Computed values

r²SCAN+D4 predicts that a Cl-for-Se substitution (Cl_{Se}) (3-fold site) in monoclinic Cs2BaCd2Se4 (space group #12) (1 out of 12) (remark: doubtful: it includes the strain energy of another functional's geometry) has a substitution energy E_sub of 0.20 eV.
MACE-MPA-0 (machine-learned potential) predicts that FeIr5In4 (space group P4/mmm) has a formation energy of -0.02 eV/atom.
r²SCAN+rVV10 predicts that a neutral interstitial Cu atom (Cu_{i}) in triclinic ZrBr2I2 (space group #2) (simulation box of 30 atoms) has a total magnetization of the cell of 1 μB and a largest atomic spin magnetic moment of 0.281 μB.
MVS gives tetragonal V8Mo (space group #139) an average DOS within approximately ±0.2 eV of the Fermi level of 1.403 states/eV per atom.
vdW-DF3-opt1 predicts that trigonal Ni2AgIn2 (space group #156) has a computed bandgap of 0.00 eV.
DFT-HSE06 predicts that neutral Ti on the Zr site (Ti_{Zr}) (site 1 of 2) in monoclinic Zr2TiRuN4 (space group #11) (32-atom supercell, elemental reference states) (remark: doubtful: it includes the strain energy of another functional's geometry) has a defect formation energy of 0.19 eV.
HSE03 gives neutral Ni on the Pt site (Ni_{Pt}) (site 2 of 4) in monoclinic TiPt4Ni3Si8 (space group #6) (simulation box of 32 atoms) an average DOS within approximately ±0.4 eV of the Fermi level of 0.319 states/eV per atom.
DFT-PBEsol predicts that an O-for-N substitution (O_{N}) (site 1 of 2) in epsilon-Fe2N (1 out of 9) has an average DOS within approximately ±0.4 eV of the Fermi level of 1.047 states/eV per atom, a spin polarisation near the Fermi level of -42.19 %, a total magnetization of the cell of 27.85 μB and a largest atomic spin magnetic moment of 1.994 μB.
rVV10 predicts that a Cu-for-Be substitution (Cu_{Be}) in monoclinic Be2Cl3I (space group #8) (1 out of 12) has a total magnetization of the cell of 1 μB and a largest atomic spin magnetic moment of 0.416 μB.
SOGGA gives Cl substituting for F in SrMnF6 (space group R-3m) (1 in 24) (remark: doubtful: it includes the strain energy of another functional's geometry) a substitution energy E_sub of 2.58 eV.
SevenNet-0 (machine-learned potential) gives orthorhombic TiCoAl (space group #63) (remark: without LO-TO splitting) a highest phonon wavenumber at q = 0 (without LO–TO splitting) of 328 cm^-1.
BLYP predicts that the (001) surface of Ta3WMo8 (space group Immm) (4.8 Å film) has an average DOS within approximately ±0.2 eV of the Fermi level of 1.711 states/eV per atom.